Computed values

Be1 O6 V2 (No. 5) by r2SCAN → mass per unit volume 2.74 g/cm³, energy relative to the most stable decomposition products -4 meV per atom, E_coh per atom 5.95 eV per atom
Co1 In5 Lu1 (No. 123) by PBEsol → resistivity of a square wire of width 8 nm at 300 K 26.2 micro-ohm cm
Al1 Hg1 S2 (No. 55) by HSE06, on the structure from r²SCAN+rVV10 → high-frequency dielectric constant (HSE06) 5.88
Cr2 Li1 O6 Sb1 (No. 146) by r²SCAN+U → magnetization M 0.6 μB/atom